amorphous InGaZnO4, O atom (bonded to 1 In, 2 Ga and 1 Zn; 2.69 Å from the defect) at an O vacancy holding one H (charge -1; as H on metal; the missing O was bonded to 2 Ga and 1 Zn; nearest metals Ga at 1.9 Å, Zn at 2.1 Å, Ga at 2.7 Å, Ga at 3.1 Å and Zn at 3.4 Å) by HSE06 on r2SCAN geometries (remark: such values missed their lab check; a learned potential made the glass; it may ionize in a larger cell; metals trap two of the electrons, and in HSE06 such forms are almost never as stable as charge +1) → ¹⁷O NMR quadrupolar coupling parameter C_Q 3.25 MHz